Simulation summary

According to RPBE, WSi₂ (I4/mmm, No. 139) (C11b structure, equibiaxial tension in the (110) plane, out-of-plane stress relaxed) has a true stress averaged over the two in-plane directions at ε_biax = 0.8% of 4.19 GPa, a true stress averaged over the two in-plane directions at ε_biax = 2% of 9.77 GPa, a true stress averaged over the two in-plane directions at ε_biax = 4% of 17.3 GPa, a true stress averaged over the two in-plane directions at ε_biax = 6% of 23.0 GPa and a true stress averaged over the two in-plane directions at ε_biax = 8% of 27.2 GPa. At the ωB97X-D3(BJ) level, gaseous W(NH2) (name: amidotungsten) (remark: a ground state's spin is unsure) shows a q_Hirshfeld(W) of 0.03 e, an amido ligand charge (Hirshfeld) of -0.03 e, a Hirshfeld ρ_s(W) of 2.96 and a Hirshfeld spin population on the NH2 ligand of 0.04.